Computed values

Calculations on a tungsten substitutional on germanium in rutile germanium dioxide (P42/mnm, tetragonal) (charge +2) with DFT-HSE06 yield a radial distance R of the 4 nearest O atoms from W of 1.89 Å, a longitudinal force constant Φ_L(W–O) for the 4 O atoms nearest to W of 13.7 eV/Å², a distance from W to each of its 5th through 6th closest O neighbors of 1.92 Å and a radial spring constant between tungsten and the 5th to 6th closest oxygen atoms of 9.5 eV/Å².